formula & space group & method & remark & result \\
\hline
intermetallic NiCo$_{2}$Pd & P4mm, tetragonal & DFT (PBEsol) & - & wavenumber of the lowest-lying optical phonon at the Brillouin zone centre (negative if imaginary) 130.2 cm⁻¹ \\
intermetallic Ti$_{4}$WCu$_{3}$ & P4/mmm, tetragonal & DFT (LDA) & doubtful: the smearing may have much effect on the result & N(E) within ~0.2 eV of E$_{F}$ 1.355 states/eV per atom; spin polarization around the Fermi energy -0.25 %; maximum site-projected spin moment 0.234 μ_B \\
BeCd$_{3}$SeTe$_{3}$ & Cm, monoclinic & DFT (PBEsol) & - & harmonic mean of the directional hole effective masses 0.241 m₀; Hill-averaged shear modulus G$_{H}$ 16.74 GPa; aggregate Young's modulus Y (VRH) 44.78 GPa; ν$_{VRH}$ 0.337; longitudinal sound speed in the polycrystalline material 3.449 km/s \\
MgCd2ZnTe4 & Pmm2 & hybrid DFT (HSE06) & - & maximum phonon frequency at Γ (simulation cell) 251.1 cm⁻¹; energy relative to the composition-weighted average of Cd$_{3}$ZnTe$_{4}$ and Mg$_{3}$ZnTe$_{4}$ in their Pmm2 forms 0.404 meV/atom \\